Computed values

At₄Ba₄Ge (No. 12) | r2SCAN+rVV10 | V/N 48.3 Å3/atom
N₄Ti₅Zr (No. 12) | r²SCAN | V/N 11.9 Å3/atom